Task: estimate the PBEsol on HSE06 geometries result for the (H(i) + Al(Hf)) complex in HfO2 (Pca21) (charge -1, spin 1/2, about C1 symmetry, nucleus: Hf with 7 O at 2.04 to 2.26 Å, 3.22 Å from the atom with the most spin) (remark: hardly checked against measurements for such a metal; this charge is never the stable one; the electron may be partly the host's own; the orbital term is left out, and may be large; the isotropic part lacks core polarization).
Answer: isotropic ¹⁷⁷Hf hyperfine coupling a 7.82 MHz and axial ¹⁷⁷Hf hyperfine coupling b (A∥ = a + 2b) 8.03 MHz